Calculated properties

r2SCAN meta-GGA gives a neutral Hf-on-Ti antisite (site 2 of 2) in HfTi2TaSi8 (Pm) (24-atom cell) a mean outward displacement of first-shell atoms from the defect site of 0.042 Å and a largest host-atom relaxation distance of 0.059 Å.
GGA-PBE predicts that a neutral N vacancy in LiSiNO (Pca21) (32-atom cell) has a mean outward displacement of first-shell atoms from the defect site of -0.087 Å and a largest host-atom relaxation distance of 0.385 Å.
GGA-PBE gives a V_N^{×} center (site 2 of 2) in Si4N4SO (No. 8) (30 atoms/cell) a mean outward displacement of first-shell atoms from the defect site of -0.087 Å and a largest host-atom relaxation distance of 0.272 Å.
PBE+D3(BJ) predicts that a neutral Ga-on-Se antisite in Ga2TeSe (P-6m2) (32-atom cell) has a mean outward displacement of first-shell atoms from the defect site of -0.074 Å and a largest host-atom relaxation distance of 0.167 Å.
GGA-PBE predicts that a V_Si^{×} center (4-fold site) in ordered Sn0.25Si0.75O2 (No. 71) (36 atoms/cell) has a mean outward displacement of first-shell atoms from the defect site of 0.163 Å and a largest host-atom relaxation distance of 0.177 Å.
GGA-PBE predicts that a V_Hf^{×} center (6-fold site) in ordered Zr1.5Hf1.5N4 (No. 44) (28 atoms/cell) has a mean outward displacement of first-shell atoms from the defect site of 0.231 Å and a largest host-atom relaxation distance of 0.241 Å.
GGA-PBEsol gives a neutral Mo vacancy (site 2 of 4) in Hf3ZrMo8 (R3m) (36-atom cell) a mean outward displacement of first-shell atoms from the defect site of -0.095 Å and a largest host-atom relaxation distance of 0.105 Å.
GGA-PBE gives a V_Ba^{×} center in Ba2SnTiO6 (No. 225) (30 atoms/cell) a mean outward displacement of first-shell atoms from the defect site of 0.043 Å and a largest host-atom relaxation distance of 0.121 Å.
GGA-PBE gives a V_Ti^{×} center (site 1 of 3) in Ti4Mo4C5 (No. 8) (26 atoms/cell) a mean outward displacement of first-shell atoms from the defect site of -0.026 Å and a largest host-atom relaxation distance of 0.100 Å.
GGA-PBEsol predicts that a Ge_Mg^{×} center in magnesium metagermanate (No. 12) (30 atoms/cell) has a mean outward displacement of first-shell atoms from the defect site of 0.051 Å and a largest host-atom relaxation distance of 0.182 Å.
GGA-PBEsol predicts that a V_Zr^{×} center in ZrNi4Zn (No. 216) (24 atoms/cell) has a mean outward displacement of first-shell atoms from the defect site of -0.065 Å and a largest host-atom relaxation distance of 0.330 Å.
PBE+D3(BJ) gives a S_Ta^{×} center in MoTaS2Se2 (No. 156) (24 atoms/cell) a mean outward displacement of first-shell atoms from the defect site of 0.101 Å and a largest host-atom relaxation distance of 0.258 Å.